Calculated properties

Calculations on C on O's site in monoclinic HfO2 [P21/c] (charge -1, spin 1/2, on the O site with 4 Hf at a mean 2.20 Å, about C1 symmetry, nucleus: Hf with 6 O at 2.08 to 2.24 Å and 1 C at 2.20 Å, 2.2 Å from the atom with the most spin) with HSE06 (remark: this charge is never the stable one; the isotropic part lacks core polarization) yield a ¹⁷⁷Hf HFC principal value A_ii (lowest in magnitude) of -18.2 MHz, a principal component of A(¹⁷⁷Hf) with the second-largest magnitude of -18.8 MHz and a principal component of A(¹⁷⁷Hf) with the largest absolute value of -20.8 MHz.